Calculations on the (100) facet of Ru2YCP (space group Cmcm) (thickness t = 3.7 Å) with optB88-vdW yield a WF of 4.5 eV. Calculations on the point defect Te_i (q = 0) in MnRaTeO6 (space group P312) (periodic cell with 27 atoms) with DFT (PBEsol) yield a total spin magnetic moment of the cell of 8.929 μ_B and a largest on-site spin moment of 2.362 μ_B. With HISS+SOC, we obtain for the (100) facet of Ga4InAsSb4 (space group Imm2) (thickness t = 6.5 Å) a calculated bandgap energy of 0.8 eV. Calculations on Ni4Pt3CoFe (space group Cm) with EAM (force field) yield a VRH shear modulus G of 55.41 GPa, a modulus of elasticity (Hill average) of 152.1 GPa, a maximum zone-centre phonon frequency ω_max of the modelled cell of 262.5 cm^-1, an energy relative to the composition-weighted average of Co2Pt3Ni4 and Fe2Pt3Ni4 in their C2/m forms of -1.555 meV atom⁻¹, a VRH Poisson's ratio of 0.372 and a longitudinal wave speed c_L in a polycrystal of 4.343 km/s. With DFT (PBEsol), we obtain for RhAu8 (space group I4/mmm) a cell volume per atom of 17 Å³ per atom. Calculations on the point defect Cr_Si in CaIrO3-type magnesium metasilicate (dopant: Cr, 16.7%) with r2SCAN+rVV10 yield a total spin magnetic moment of the cell of 2 μ_B and a largest on-site spin moment of 1.820 μ_B. Calculations on the point defect Bi_i (q = 0) in BiCu6O8 (space group Fm-3m) (periodic cell with 30 atoms) with OFR2 yield a DOS near E_F (about ±0.4 eV) of 0.666 states/eV per atom. With DFT-LDA, we obtain for the (001) facet of orthorhombic cesium permanganate (space group Pnma) (thickness t = 11.9 Å) (remark: doubtful: it includes the strain energy of another functional's geometry) a surface energy per unit area of 0.2 J m⁻². With DFT (PBEsol), we obtain for PbPt2Hf (space group P4/mmm) a cell volume per atom of 19 Å³ per atom. Calculations on the (001) facet of Co8W (space group I4/mmm) (thickness t = 5.2 Å) with DFT (r2SCAN) (remark: doubtful: it includes the strain energy of another functional's geometry) yield a surface energy per unit area of 2.5 J m⁻². With r2SCAN+SOC, we obtain for the (100) facet of NbSc2Si2 (space group P4/mbm) (thickness t = 13.7 Å) a WF of 3.6 eV. With hybrid DFT (HSE06), we obtain for the (100) facet of Ti2HfN2 (space group Immm) (thickness t = 7.7 Å) (remark: doubtful: it includes the strain energy of another functional's geometry) a surface energy per unit area of 3.0 J m⁻². Calculations on the point defect Co_Ta in trirutile VTa2O6 (1 out of 8) with hybrid DFT (HSE06) (remark: not the ground state) yield a ΔE_sub of 3.0 eV. With hybrid DFT (HSE06), we obtain for NbCsP2O8 (space group C2/m) a calculated widest DOS gap near the Fermi level E_F of 4.329 eV and a calculated energy of the lowest unoccupied state relative to the highest occupied state of 4.329 eV. With optB88-vdW, we obtain for the point defect V_In (q = 0) in InSrBa2O (space group P4/mmm) (periodic cell with 40 atoms) a DOS near E_F (about ±0.4 eV) of 0.595 states/eV per atom. With DFT (r2SCAN), we obtain for the point defect Cu_Ni (next to 8 Al, 5 Ni and 1 Ru) in Al6Ni3Co2Ru (space group Pmm2) (1 out of 6) a DOS near E_F (about ±0.4 eV) of 0.328 states/eV per atom, a spin polarization around the Fermi energy of 12.11 %, a total spin magnetic moment of the cell of 2.986 μ_B and a largest on-site spin moment of 0.981 μ_B. With DFT (r2SCAN), we obtain for Ag substituting for Ni in HfNiSi2 (space group P4/nmm) (1 in 8) a DOS near E_F (about ±0.4 eV) of 0.558 states/eV per atom. Calculations on Ni3Mg2P (space group P63/mmc) with DFT (r2SCAN) yield an a of 4.912 Å, a unit-cell edge length c of 7.224 Å, a D_calc of 5.625 g cm⁻³, an average nearest-neighbour interatomic distance of 2.418 Å and a shortest interatomic distance d_min of 2.300 Å. Calculations on P substituting for S (site 2 of 3) in Ge2S3Se (space group Cm) (16.7% P) with M05 yield a calculated widest DOS gap near the Fermi level E_F of 2.299 eV, a calculated energy of the lowest unoccupied state relative to the highest occupied state of 2.299 eV, a total spin magnetic moment of the cell of 1 μ_B and a largest on-site spin moment of 0.349 μ_B. Calculations on RbCs2I3Br6 (space group C2/m) with DFT (r2SCAN) yield a formation energy from the elements of -1.3 eV per atom. With optB88-vdW, we obtain for Ti5TaC4Si2 (space group P-3m1) a DOS near E_F (about ±0.4 eV) of 0.329 states/eV per atom. Calculations on the point defect V_N (q = 0) (site 2 of 3) in Mo4Hf2CN5 (space group C2) (periodic cell with 36 atoms) with hybrid DFT (HSE06) yield a DOS near E_F (about ±0.4 eV) of 0.289 states/eV per atom. With DFT-LDA, we obtain for TlRbC2O6 (space group R-3) a calculated widest DOS gap near the Fermi level E_F of 1.923 eV and a calculated energy of the lowest unoccupied state relative to the highest occupied state of 1.923 eV. With r2SCAN+D3(BJ)-ATM, we obtain for the point defect V_Nb (q = 0) in NbMo2TiC4 (space group P-1) (periodic cell with 32 atoms) a DOS near E_F (about ±0.4 eV) of 0.324 states/eV per atom.